Calculated properties

zirconium diselenide, freestanding sheet by GFN1-xTB (tight binding) => max. Γ phonon freq. (computed cell) 207.7 cm^-1
lithium copper silver sulfide (Li$_2$CuAgS$_2$) [P$\bar{4}$m2, tetragonal] by PBEsol+D3 => max. Γ phonon freq. (computed cell) 455.7 cm^-1, E$_{mix}$ (ref. LiCuS and LiAgS, both P42/mmc) -5.187 meV atom⁻¹
Ba$_2$Pb$_2$ZrNb$_3$O$_{12}$ [I4mm, tetragonal] by MACE-MPA-0 (machine-learned potential) => max. Γ phonon freq. (computed cell) 642.8 cm^-1, E$_{mix}$ (ref. BaPbNb$_2$O$_6$ and BaPbZr$_2$O$_6$, both P4/mmm) 9.662 meV atom⁻¹
bct C [I4/mmm] by MEAM (force field) => max. Γ phonon freq. (computed cell) 1068 cm^-1